Simulation summary

The recoil ejection of AlF from the surface of initially adsorbate-free Al(100) slab with F added at an areal density of 12.6 nm⁻² (kick along the outward normal to the group AlF as a whole with ligands that it shared with its neighbours, which has 5 Al-F, 2 Al-Al and 1 F-Al bonds to the surface and whose Al lies 1.16 Å below the highest atom, 1.27 nm² cell at 0 K, one trajectory after a recoil of 13.35 eV) was studied in r²SCAN molecular dynamics, where its change in AlF height from 0 to 72.1 fs equals 3.51 Å, its change in AlF height from 0 to 87.09 fs equals 4.02 Å, its change in AlF height from 0 to 107.18 fs equals 4.54 Å and its change in AlF height from 0 to 141.3 fs equals 5.03 Å.